First-principles data

CdCa3Se4 [Pm-3m] was studied in r2SCAN+rVV10, where its net magnetic moment equals 0.00 μB per atom.
Within r²SCAN, GaInZn2O5 [P63/mmc] is found to have a net magnetic moment of 0.00 μB per atom.
anti-CdI2-type Ti2O was studied in DFT-LDA, where its net magnetic moment equals 0.00 μB per atom.
Within r²SCAN, Hf9ScN12 [P2/m] is found to have a net magnetic moment of 0.00 μB per atom.